DFT results

crystal & symmetry & theory & result \\
\hline
LiBO2 & P41212 & G0W0@r²SCAN & theoretical direct–fundamental quasiparticle gap difference (G₀W₀, electron–hole interaction neglected) 0.00 eV \\
monoclinic Rb$_{2}$GeSe$_{3}$ & C2/m, no. 12 & r²SCAN+rVV10 & net magnetic moment μ 0.00 μ_B/atom \\